Computed values

- Ti2NiAl3 (R-3m): hybrid DFT (HSE06) min. optical phonon freq. at Γ (imag. as negative) 119.0 cm^-1
- SrCr2NiF8 (Cmmm): DFT-PBEsol min. optical phonon freq. at Γ (imag. as negative) -191.3 cm^-1
- Mn₂Fe₃Pt₂Pd (Pmm2, No. 25): DFT (r2SCAN) (remark: not the ground state; doubtful: it relaxed to a cell whose proportions differ from the given one's by over 8%) min. optical phonon freq. at Γ (imag. as negative) 102.6 cm^-1
- Hg₃Bi₃Te₅Se (Cm, No. 8): PET-OMAD-S (machine-learned potential) min. optical phonon freq. at Γ (imag. as negative) 30.18 cm^-1
- Li₂BaGeO₄ (I-42m, No. 121): rigid-ion Morse (force field) min. optical phonon freq. at Γ (imag. as negative) 130.4 cm^-1
- Au₂TeS (Cmc2₁, No. 36): DFT-PBEsol min. optical phonon freq. at Γ (imag. as negative) 22.95 cm^-1
- Zr₂N₂O (I4/mmm, No. 139), biaxially strained by +3% in the (100) plane: DFT-PBEsol min. optical phonon freq. at Γ (imag. as negative) 160.7 cm^-1, mean clamped-ion dielectric constant 5.942, zero-frequency electronic refractive index (directional average) 2.438
- Ga₄In₃N₇ (R3m, No. 160): PET-OMat-S (machine-learned potential) min. optical phonon freq. at Γ (imag. as negative) -74.21 cm^-1
- VCrIr6 (P4/mmm): SevenNet-l3i5 (machine-learned potential) min. optical phonon freq. at Γ (imag. as negative) 63.55 cm^-1
- C₇H₁₃Cl₂N (P2₁2₁2₁, No. 19): r2SCAN+D3(BJ) min. optical phonon freq. at Γ (imag. as negative) 28.37 cm^-1
- Pd₂Ni₃In₃ (P-62m, No. 189): MACE-MPA-0 (machine-learned potential) min. optical phonon freq. at Γ (imag. as negative) 49.93 cm^-1
- AuCuZn₂ (Pmmn, No. 59), biaxially strained by -0.8% in the (001) plane: PET-OMat-S (machine-learned potential) min. optical phonon freq. at Γ (imag. as negative) 60.72 cm^-1